DFT results

Within PBEsol (partly with r²SCAN force constants) + T-matrix and Boltzmann transport, Ge on Al's site in AlSb (F-43m) (charge +1, no free-carrier scattering) (remark: the same calculation in r2SCAN missed its lab check on dopants that give free carriers; the defect's scattering is probably a little low) is found to have a lattice thermal conductivity κ_L (300 K, 1e17 defects/cm³) of 40.8 W m⁻¹ K⁻¹, a lattice thermal conductivity (LTC) with 1 × 10^18 defects/cm^3 at room temperature of 40.6 W m⁻¹ K⁻¹, a κ_L at room temperature with 1 × 10¹⁹ defects/cm³ of 39.5 W m⁻¹ K⁻¹, a phonon thermal conductivity at room temperature and a defect density of 1 × 10²⁰ cm⁻³ of 32.0 W m⁻¹ K⁻¹ and a κ_L at room temperature with 1 × 10²¹ defects/cm³ of 16.2 W m⁻¹ K⁻¹.
Within r²SCAN+rVV10, the ligand transfer O* + Hacac → O-H* + acac*, which hands acac to a top Ga atom (originally bonded to 3 O) on bare beta-Ga2O3(010) (cell area 1.37 nm²) (remark: the surface is metastable, as it has a lower form) is found to have a zero-point correction to the adsorption energy before reaction of 0.07 eV and a ΔE_ZPE for the reaction, from isolated reactants to product of 0.08 eV.
Within r²SCAN with semicore states, an In atom (bonded to 5 O at 2.05 to 2.37 Å) in low-density amorphous InGaZnO4 (4.75 g/cm³) (no defects, quench #2) (remark: such values missed their lab check, which had only other elements; a learned potential made the glass) is found to have a quadrupole coupling constant C_Q of ¹¹⁵In of 130 MHz.
Within HSE06 on r²SCAN geometries, an O atom (bonded to 1 In and 2 Ga; 2.90 Å from the defect) at an O vacancy (charge 0; the missing O was bonded to 2 In and 2 Ga; nearest metals Ga at 1.8 Å, In at 1.8 Å, Ga at 2.2 Å, In at 2.8 Å and Ga at 3.5 Å) in amorphous ternary oxide containing indium and gallium in a mole ratio of 1 to 2 (remark: such values missed their lab check; a learned potential made the glass; includes a lasting rearrangement of the glass) is found to have a C_Q (e²qQ/h) of ¹⁷O of 5.48 MHz.
The Si_Ga–N_i pair in gallium nitride (GaN) (charge 0, atom: Ga with 4 N at 1.84 to 1.95 Å, 2.7 Å from the defect) was studied in PBEsol ΔSCF on r²SCAN geometries (remark: such values missed their lab check, which had only other elements), where its Ga 2p core-level shift relative to the perfect crystal equals -0.43 eV.
SrTiO3 (perovskite, 4 f.u. cell, 1 La in place of Sr, 1 Al in place of Ti) (single-domain (001) film at 0 K, biaxial strain of -2%, lowest-energy atomic arrangement found, space group P2, pseudocubic basis with a ≤ b, constant-strain values) was studied in DFT-LDA (remark: the same calculation in r2SCAN+rVV10 missed its lab check; for one orientation of the dopants; r2SCAN+rVV10 missed a lab check of how strain shifts anatase's soft mode; omits the quantum motion that keeps real SrTiO3 non-polar), where its induced out-of-plane polarisation at a field of 1 MV/cm, in the softer sense equals 5.82 μC/cm² and its stored energy density at an out-of-plane field of 1 MV/cm in the softer direction equals 2.86 J/cm³.
a bilayer of WSSe (S-W-Se from the bottom) on WSSe (Se-W-S from the bottom) midway between AbA BcB and AbA CaC stacking (bottom-up stacking notation, uppercase anions, clamped-ion calculation with symmetric dual-gate doping and 300 K carriers) was studied in r²SCAN+rVV10 (remark: not checked against measurements), where its ΔF_el relative to AbA BcB stacking (n_h = 3×10¹³ cm⁻²) equals 16.17 meV per unit cell, its ΔF_el relative to AbA BcB stacking (n_h = 1×10¹³ cm⁻²) equals 15.63 meV per unit cell, its ΔF_el relative to AbA BcB stacking (n_h = 0.3×10¹³ cm⁻²) equals 15.37 meV per unit cell, its electronic free energy relative to AbA BcB stacking with no carriers equals 15.25 meV per unit cell, its electronic free energy with respect to AbA BcB stacking under electron doping of 0.3×10¹³ cm⁻² equals 15.27 meV per unit cell and its electronic free energy with respect to AbA BcB stacking under electron doping of 1×10¹³ cm⁻² equals 15.29 meV per unit cell.
Within HSE06 on r²SCAN+rVV10 geometries, an antiparallel bilayer of InSe in AbbA BaaB stacking (sites lettered from the bottom, anions in capitals) (remark: not checked against measurements) is found to have a VB maximum position w.r.t. the vacuum above the slab (at 0.15 of the Γ→K segment) of -6.178 eV, a VBM weight on layer 1 from the bottom of 50 %, a VBM weight on layer 2 from the bottom of 50 %, an E_CBM(Γ) − E_vac (top side) of -4.287 eV, a layer-resolved CBM weight (layer 1, numbered bottom to top) of 50 % and a layer-resolved CBM weight (layer 2, numbered bottom to top) of 50 %.
Within transition-state theory on HSE06-D3(BJ)//r²SCAN+rVV10, the etch step (*O)2SiF2 + HF(g) + H2O(g) → (*O)SiF3 + *OH + H2O(g) (HF breaking the Si-O back bond, with H2O as the proton's relay; once the site has reacted with 1 HF) on amorphous SiO2 with 4.1 OH per nm² (at a site where one Si atom starts bonded to F at 1.57, F at 1.58, O at 1.59, O at 1.61 Å, 1.45 nm² cell) (remark: r2SCAN+rVV10 missed its lab check on barriers; one patch of a glass that a learned potential made; one site of one small amorphous model; the products lie above the transition state; the surface is metastable, as it has a lower form) is found to have a log10 of the first-order rate constant in s⁻¹ for reaction of the adsorbed reactant at 25 °C of 1.2, a log10 of the first-order rate constant in s⁻¹ for reaction of the adsorbed reactant at 250 °C of 5.4 and a log10 of the first-order rate constant in s⁻¹ for reaction of the adsorbed reactant at 600 °C of 7.5.
Ti(NH)Cl4* → TiCl4* + NH* on N/Ti-terminated TiN(100) was studied in r²SCAN+rVV10//rev-vdW-DF2 (remark: this method puts whole depositions too far uphill), where its energy change of the surface reaction, each species adsorbed on its own equals 0.31 eV.
Zn(C2H5)Cl* → ZnCl* + C2H5* on Ru(0001) was studied in rev-vdW-DF2 (remark: this method missed its lab check; only an estimate, as no saddle converged; a reactant or product has no intact minimum), where its TS energy vs. gas-phase reactant equals -0.25 eV.
Within r²SCAN, a Si_O center in hexagonal germanium dioxide (remark: this charge state isn't settled) is found to have a shortest Si–O bond length, q = +4 of 1.62 angstrom, a silicon displacement from the lattice site in the +4 charge state of 1.61 angstrom, a shortest Si–O bond length, q = +3 of 1.62 angstrom, a silicon displacement from the lattice site in the +3 charge state of 1.55 angstrom, a shortest Si–O bond length, q = +2 of 1.59 angstrom and a silicon displacement from the lattice site in the +2 charge state of 2.38 angstrom.
Within DLPNO-CCSD(T)/CBS//B3LYP-D4 plus ωB97M-V/SMD solvation, the cleavage of the Si–O bond by aqueous F⁻ in the Si(OH)3-OSi(OH)3 cluster model of SiO2 (with 2 extra explicit water molecules and 1 M etchant, via an associative route) (remark: this method missed its lab check; the change with temperature is unreliable) is found to have a per-bond log10 TST rate (rate in s⁻¹) for 1 M etchant at T = 80 °C of 4.8.
Within scalar-relativistic PBE0, the isolated neutral S–Nb diatomic system (collision: head-on, energy: CM frame, electronic state: lowest found) (remark: not checked against measurements) is found to have a r_min(E = 1000 eV) of 0.535 angstrom and a r_min(E = 3000 eV) of 0.3636 angstrom.
La3InC (Pm-3m) (r2SCAN structure) was studied in GGA-PBEsol, where its areal ballistic conductance for transport normal to the (001) plane equals 0.289 ×10¹⁵ S/m², its areal ballistic conductance for transport normal to the (110) plane equals 0.292 ×10¹⁵ S/m² and its areal ballistic conductance for transport normal to the (111) plane equals 0.298 ×10¹⁵ S/m².
A surface W atom (bonded to 10 W, and to N of the adsorbate; 0.1 Å above the adsorbate-free surface's top heavy atom) beside intact adsorbed NMe3 on clean (110) surface of tungsten (0.88 nm⁻² coverage) was studied in RPBE ΔSCF on r²SCAN+rVV10 geometries (remark: its lab check passed, but had no case like this), where its binding energy E_b of the tungsten 4f7/2 level with respect to the Fermi energy after calibration to one experimental line equals 31.31 eV and its W 4f7/2 core-level shift with respect to the substrate line equals -0.08 eV.
Within HSE06 on r²SCAN geometries, Si3Ge (P-4m2) at a substitutional Sn doping level of 1.5×10²¹/cm³ (4.17% of Si positions) (ordered alloy, periodic array of neutral dopants, site beside 2 Si and 2 Ge, at the undoped r2SCAN lattice, site symmetry mm2, no spin-orbit coupling) (remark: not checked against measurements) is found to have a calculated intrinsic band gap of the host material of 0.905 eV.
Within LAK + Boltzmann transport with a constant mean free path, Ti6O (P-31m) (r2SCAN structure) (remark: not checked against measurements) is found to have a relative resistivity change in a transverse magnetic field (orbital effect, averaged over three axes, B times mean free path of 100 T nm) of 1.2 %, a relative resistivity change in a transverse magnetic field (orbital effect, averaged over three axes, B times mean free path of 1000 T nm) of 25 %, a longitudinal orbital magnetoresistance Δρ/ρ at Bℓ = 100 T nm, averaged over three axes of 0.70 % and a longitudinal orbital magnetoresistance Δρ/ρ at Bℓ = 1000 T nm, averaged over three axes of 11 %.
Within ωB97M-V//ωB97X-D3(BJ), the gas-phase fragmentation of SiOF2⁺ to F⁺ and neutral SiOF (remark: not checked against measurements) is found to have a ΔE_diss(0 K) of 12.05 eV.
Within B2GP-PLYP-D3(BJ)//ωB97X-D3(BJ), gaseous WH2F3⁻ (singlet, anion of: trifluorodihydridotungsten) (remark: a ground state's spin is unsure) is found to have an E(triplet) − E(singlet) of 0.06 eV.
the reaction Al(CH3CH(CH2)CH3)2(CH3O)* → Al(CH3CH(CH2)CH3)(CH3O)* + CH3CH(CH2)CH3* on Al-terminated Al3Ta(110) was studied in harmonic transition-state theory on r²SCAN+rVV10//rev-vdW-DF2 (remark: the same calculation in rev-vdW-DF2 missed its lab check on barriers; a bond is so stretched that an adsorbate may be little more than its pieces; the path may not begin at the reactant's pose), where its log10 k_fwd (s⁻¹) at 200 °C equals 10.2, its log10 k_fwd (s⁻¹) at 300 °C equals 10.5 and its log10 k_fwd (s⁻¹) at 400 °C equals 10.7.
Within r²SCAN+rVV10, a freestanding Hf0.5Zr0.5O2 membrane with (-111) faces and 8 cation layers, derived from the monoclinic P21/c polymorph (alternating Hf and Zr planes, 4 H2O adsorbed per 44 Å² cell on each surface) (remark: not checked against measurements; some molecules are loosely bound and turn easily; sensitive to the arrangement of H) is found to have an average bond length of 3-fold coordinated O at the surface with the lower vacuum level of 2.13 angstrom, a mean Bader (AIM) charge per O atom bonded to 3 cations at the face whose vacuum level lies lower of -1.32 e, an average bond length of 4-fold coordinated O at the surface with the lower vacuum level of 2.18 angstrom, a mean Bader (AIM) charge per O atom bonded to 4 cations at the face whose vacuum level lies lower of -1.35 e, an average bond length d of OH with 1 cation neighbor on the lower-vacuum-level side of 2.14 angstrom and a mean net charge per OH from Bader analysis (bound to 1 cation, lower-vacuum-level face) of -0.69 e.
Within RPBE//rev-vdW-DF2, CH3N(CH3)CH2C(CH3)(O)O* → CH3N(CH2)CH2C(CH3)(O)O* + H* on Cu(111) (remark: not checked against measurements) is found to have an energy change of the surface reaction, each species adsorbed on its own of 0.68 eV.
Within r²SCAN, a regular O atom near the interface of amorphous HfO2 on amorphous In3GaZn2O8 (6.6 Å into the amorphous In3GaZn2O8 from interface 2, total charge +1, reaction: O-H → H on another O, sought towards the channel's middle) (remark: one path at one site in one model; may include a change elsewhere in the stack; not checked against measurements) is found to have an E_TS − E_IS of 1.48 eV, an energy of the transition state relative to the final state of 1.48 eV and an energy difference between final and initial states, E_f − E_i of 0.00 eV.
an O vacancy occupied by two H in amorphous In-Zn oxide with In:Zn = 5:1 (site-averaged) was studied in HISS (remark: a learned potential made the glass; not checked against measurements; a larger cell would probably lower r2SCAN's barrier at some sites), where its lowest single-step barrier from two metal-bound H atoms to one metal-bound H and a hydroxyl in charge state 0 equals 1.30 eV.
a rutile cell of 8 TiO2 formula units with substitution of 1 Al for Ti and 1 F for O (film orientation: (110), biaxial strain: 0%, space group: Cm, configuration: lowest in energy found, axes: ideal rutile with a ≤ b, conditions: single domain, 0 K, fixed strain) was studied in DFT-LDA (remark: the same calculation in r2SCAN+rVV10 missed its lab check; the cell is polar, so this may be a frozen ferroelectric's response; undoped rutile TiO2 comes out much too soft), where its average total (electronic + ionic) dielectric constant equals 95.1, its total (electronic + ionic) out-of-plane dielectric constant equals 102, its ε_s along a equals 85.6, its static dielectric constant along b equals 85.6 and its c-axis static dielectric constant equals 114.
the AsClBr⁺ + Br + 2e⁻ channel in electron ionization of gaseous AsClBr2 was studied in r²SCAN-D4//ωB97X-D3(BJ) (remark: not checked against measurements), where its thermodynamic energy threshold E_thr at 0 K equals 11.14 eV.
Within ωB97X-D3(BJ), the reactant complex for gas-phase abstraction from HfI4 by atomic hydrogen to give HfI3 and HI (total electron spin 1/2) is found to have an entropy difference ΔS vs. free reactants (298 K, 1 bar) of -73.7 J/(mol K), a r(Hf–H) for the extra bond linking the two reactants of 1.99 angstrom, a Hf–H Mayer BO (additional inter-reactant bond) of 0.50, an overall charge on the first reactant's atoms by Hirshfeld (stockholder) partitioning of 0.03 e and a summed atomic spin populations Σρ_spin of the reactant 1 fragment of 0.72.
A Cr_Si center in 4H-silicon carbide (P63mc) (4H polytype, charge +1, spin 1/2, on the hexagonal site of Si, about C1 symmetry, nucleus: Si with 4 C at 1.87 to 1.91 Å, 3.11 Å from the atom with the most spin) was studied in DD-PBE0 on HSE06 geometries (remark: the isotropic part lacks core polarization), where its Si-29 contact hyperfine constant equals -27.4 MHz and its anisotropic ²⁹Si hyperfine constant b (A∥ = a + 2b) equals -2.42 MHz.
Within r²SCAN, a Si_N center in B1 zirconium nitride (remark: not checked against measurements) is found to have a relaxation volume of 14.1 Å3, a formation energy sensitivity to equibiaxial tensile strain in the (001) plane, ∂E_form/∂ε of -364 meV/% and a strain derivative of the defect formation energy under uniaxial tension along [100] of -150 meV/%.
Within harmonic transition-state theory on optB88-vdW//rev-vdW-DF2, the reaction RhCl(CO)2* + Si* → Rh(CO)2* + SiCl* on Si-terminated MnP-type RhSi(011) (axes b < a < c) (remark: the same calculation in rev-vdW-DF2 missed its lab check on barriers) is found to have a log10 of the forward rate constant in site⁻¹ s⁻¹ at 200 °C and unit coverages of 6.0, a log10 of the forward rate constant in site⁻¹ s⁻¹ at 300 °C and unit coverages of 7.4, a log10 of the forward rate constant in site⁻¹ s⁻¹ at 400 °C and unit coverages of 8.4 and a base-10 logarithm of the per-site reverse rate constant in s⁻¹ at 300 °C and unit coverages of 3.5.
single W atom on freestanding monolayer 1H-MoS2 with an O_S substitutional defect in the upper face was studied in RPBE on r²SCAN+rVV10 geometries (remark: not checked against measurements; the atom pulls one of the sheet's from its place; assumes that the spin changes freely; a lower state that displaces an atom of the sheet isn't counted), where its energy barrier for passing through the monolayer from its lowest-energy site equals 3.64 eV.